Computed values

Crystal, Space group, System, Method, Remark, Result
interstitial O in amorphous In-Ga oxide (In:Ga = 2:1), -, "at a site where it rests at charge 0 as a peroxide ion, with O bonded to In at 2.18 Å, In at 2.23 Å, In at 2.26 Å, and O bonded to In at 2.17 Å, In at 2.43 Å, In at 2.56 Å", HSE06 (relaxed in HSE06), "a learned potential made the glass; not checked against measurements, and a related check on crystals missed; the RPA puts such levels lower in energy; one site in one model", (-2/0) thermodynamic transition level below the conduction band edge 1.04 eV
the gas-phase protolysis NbH3Cp2 + HCOOH → NbH3(HCOO)Cp + CpH, -, -, ωB97M-V//ωB97X-D3(BJ), -, "transmission coefficient κ (Eckart tunneling, highest TS, 100 °C) 2.3; transmission coefficient κ (Eckart tunneling, highest TS, 200 °C) 1.7; transmission coefficient κ (Eckart tunneling, highest TS, 300 °C) 1.4; transmission coefficient κ (Eckart tunneling, highest TS, 400 °C) 1.3"
short-circuited Ru(0001)/Hf0.5Zr0.5O2(111)/Ru(0001) capacitor with a polar Pca2_1 film, -, "6 cation planes thick, ordered alloy, hcp Ru strained to fit the film, abrupt single-domain model, polarization counted from cubic fluorite, with Zr in place of all the outermost cations at its top interface, polarized toward the top interface", LDA on r²SCAN+rVV10 geometries, not checked against measurements, out-of-plane internal field E_int in the film (positive if parallel to the polarization) 1.7 MV/cm
one silver atom incorporated on the silicon sublattice of TiSi at 0.7 Å below the Si/Ti-terminated (210) face, -, unit-cell axes b < c < a, r²SCAN+rVV10 on rescaled rev-vdW-DF2 geometries, the same calculation in rev-vdW-DF2 missed its lab check on pure metals, "substitution energy E_sub (Ag on the Si site, elemental solid reference states) 2.58 eV; E_segr from a like site at 5.0 Å depth to this site (negative if exothermic) -0.04 eV"
"polar orthorhombic (Pca21) ZrO2 with La on 6.25% of the cation sites, compensating vacancies on 1.56% of the O sites and uncompensated vacancies on 3.12% of the O sites", -, "stress-free, one quasi-random Zr30La2O61 cell", HSE06 on r²SCAN+rVV10 geometries, not checked against measurements, theoretical electronic band gap (counting any defect levels) 1.0 eV
Be at an W site in a-W36Si14N50, -, mean of the per-site values, r2SCAN, not checked against measurements; a learned potential made the glass; some hops differ from the host atom's; sites were chosen for an easy hop of the host's atom, binding energy to a neighboring W vacancy (positive = attractive) 0.40 eV
zircon-type ZrSiO4, -, "substitutional F impurity at the O site complexed with the O vacancy, charge -2, spin 1/2, about Cs symmetry, nucleus: O with 1 Si at 1.63 Å and 2 Zr at 2.06 to 2.34 Å, 2.34 Å from the atom with the most spin, mean of 2 alike", DD-PBE0 on HSE06 geometries, -, isotropic ¹⁷O HFCC -0.63 MHz; anisotropic ¹⁷O hyperfine coupling constant b (A∥ = a + 2b) -2.22 MHz; ¹⁷O NQCC -3.47 MHz; spin density integrated over the atom's Voronoi cell 0.020 electrons
C1 Si1, P63mc, "Si-site W impurity at the basal 90° Shockley partial dislocation with C core, 4H polytype, Burgers vector 1/3⟨1-100⟩, line along ⟨11-20⟩, glide plane (0001), core structure: glide set, with the double-period reconstruction, one defect per 12.3 Å of line", r2SCAN, -, "dNN(W) at the dislocation core, q = 0 1.83 angstrom; Löwdin atomic charge of W at the dislocation core (defect charge state 0) 1.16 e; distance of the lowest-energy site from the dislocation core centre, charge state 0 0.6 angstrom; excess Voronoi volume, in the undecorated dislocation core, of the lowest-energy site for defect charge 0 5.9 %"
splitting of the Si–Si bond of the Si model cluster SiH3-SiH3 on reaction with the HF2⁻ anion under aqueous conditions, -, "plus 4 explicit H2O, etchant conc. 1 M, proceeding associatively", PBE0-D3(BJ)/SMD//B3LYP-D4, this method missed its lab check, "free energy of activation ΔG_act (25 °C, max. rise from reactants or any prior minimum) 97.9 kJ/mol; log10 of the per-bond transition state theory rate in s⁻¹ at 25 °C in 1 M etchant -4.4"
monoclinic ZrO2, P21/c, Y on Zr's site, r²SCAN with HSE06 band edges, less sure for a partly filled d or f shell; the host's gap may be too narrow; the carriers probably lie mostly on the host's atoms; this method missed its lab check, (-1/+1) thermodynamic transition level above the valence band edge 0.78 eV; (-1/+1) thermodynamic transition level below the conduction band edge 4.43 eV
monoclinic HfO2, P21/c, "Ca on Hf's site next to interstitial H, charge 0, spin 1/2, about C1 symmetry, nucleus: Hf with 7 O at 2.05 to 2.28 Å, 2.12 Å from the atom with the most spin", HSE06, this charge is never the stable one, spin density integrated over the atom's Voronoi cell -0.007 electrons; p-orbital spin population in the atom's PAW sphere -0.001 electrons; Nd↑ − Nd↓ in the atom's PAW sphere -0.007 electrons
Al3 Nb1, I4/mmm, "Cl(i) migration, transport along [001], the axis of lowest mobility", RPBE + harmonic transition-state theory on rescaled r²SCAN geometries and vibrations, "not checked against measurements; most of the impurity would be trapped at vacancies, so a measured diffusivity would be lower", log₁₀ D (D in m²/s) at 100 °C -19.1; log₁₀ D (D in m²/s) at 400 °C -13.6; log₁₀ D (D in m²/s) at 800 °C -11.1; diffusion activation energy Q (from the slope of the Arrhenius plot at 400 °C) 0.90 eV; log10 of the diffusion pre-exponential factor D0 (m²/s) at 400 °C -6.9